SrY2Se4 (Pnma)
functional: r²SCAN and r²SCAN+rVV10
electronic permittivity: 6.21
ionic permittivity: 9.35
refractive index: 2.49
birefringence: 0.072
reflectance below the gap: 0.183
electronic polarisability: 29.2 Å³ per formula unit